Computed values

compound, theory, remark, result
fcc Ni(110)/monoclinic HfS3(001), r2SCAN+rVV10, this method failed a lab check: work of separation, work of separation W_sep 2.24 J/m2
tetragonal KGa3(112)/cubic CdSe(100), r2SCAN+rVV10, -, work of separation W_sep 1.23 J/m2; d_min (film–substrate) 2.41 Å; interface dipole potential -1.94 eV
"orthorhombic Ag5SbS4(010)/rhombohedral Sb2Te3(0001), fit 2", r2SCAN+rVV10, -, work of separation W_sep 0.254 J/m2; d_min (film–substrate) 3.32 Å; interface dipole potential 0.244 eV
hexagonal Pt2Ge(11-21)/face-centered cubic Au(111), r2SCAN+rVV10, -, work of separation W_sep 2.39 J/m2; d_min (film–substrate) 2.57 Å; V_CPD -0.112 eV
hexagonal close-packed Lu(0001)/cubic Ge(111), r2SCAN+rVV10, this method failed a lab check: work of separation, work of separation W_sep 2.93 J/m2
hexagonal Hf(0001)/orthorhombic AlInN2(010) [wurtzite (10-10)], r2SCAN+rVV10, this method failed a lab check: work of separation, work of separation W_sep 4.11 J/m2
rhombohedral RbLuS2(10-14)/trigonal BaMg2Sb2(10-11), r2SCAN+rVV10, -, work of separation W_sep 0.447 J/m2; d_min (film–substrate) 2.48 Å; interface dipole potential -0.680 eV
tetragonal Hf3Ge2(100)/orthorhombic InGaN2(110) [wurtzite (10-10)], r2SCAN+rVV10, this method failed a lab check: work of separation, work of separation W_sep 3.00 J/m2
"C2/m CuAl(10-1) on R-3m NaYS2(0001), fit 2", r2SCAN+rVV10, this method failed a lab check: work of separation, work of separation W_sep 0.744 J/m2
Nowotny–Juza LiZnN(110)/cubic antiperovskite Ca3PN(110), r2SCAN+rVV10, -, work of separation W_sep 1.48 J/m2; d_min (film–substrate) 1.86 Å; interface dipole potential 2.64 eV
tetragonal In2S3(001)/orthorhombic CdP2(100), r2SCAN+rVV10, -, work of separation W_sep 0.534 J/m2; d_min (film–substrate) 2.60 Å; interface dipole potential 0.321 eV
rhombohedral MnTiO3(01-12)/cubic Ba2MgWO6(111), r2SCAN+rVV10, -, work of separation W_sep 1.47 J/m2; d_min (film–substrate) 2.01 Å; interface dipole potential 2.14 eV
matlockite-type BaHCl(001)/hexagonal BaNiO3(11-20), r2SCAN+rVV10, -, work of separation W_sep 0.664 J/m2; d_min (film–substrate) 2.74 Å; interface dipole potential 0.619 eV
cubic GaAs(110)/layered hexagonal MgMoN2(10-12), r2SCAN+rVV10, -, work of separation W_sep 1.09 J/m2; d_min (film–substrate) 1.87 Å; interface dipole potential 0.0671 eV
hexagonal WB2(0001)/orthorhombic ScGe2(010), r2SCAN+rVV10, -, work of separation W_sep 4.81 J/m2; d_min (film–substrate) 2.58 Å; V_CPD -0.232 eV
monoclinic CuAl(001)/cubic SrZrO3(110), r2SCAN+rVV10, this method failed a lab check: work of separation, work of separation W_sep 1.46 J/m2